First-principles data

We ran HSE06 hybrid DFT on a substitutional molybdenum impurity at the indium site paired with a substitutional nitrogen impurity at the oxygen site in c-indium(III) oxide (charge +1, spin 1/2, on the In site with 6 O at a mean 2.19 Å, about C1 symmetry, nucleus: In with 5 O at 2.16 to 2.19 Å and 1 N at 2.40 Å, 3.31 Å from the atom with the most spin) (remark: the isotropic part lacks core polarization) and found that its isotropic part of the ¹¹⁵In hyperfine interaction is 44.6 MHz and its anisotropic ¹¹⁵In hyperfine interaction constant b (A∥ = a + 2b) is -0.79 MHz.
We ran PBEsol on HSE06 geometries on Pt on In's site in zinc-blende InP in F-43m (charge +1, spin 1, about Cs symmetry, nucleus: In with 4 P at 2.55 to 2.60 Å, 4.13 Å from the atom with the most spin, mean of 2 alike) (remark: the ground state is unsure; rough, as it's sensitive to the k-mesh; the isotropic part lacks core polarization) and found that its isotropic part of the ¹¹⁵In hyperfine interaction is 68.4 MHz and its anisotropic ¹¹⁵In hyperfine interaction constant b (A∥ = a + 2b) is 5.60 MHz.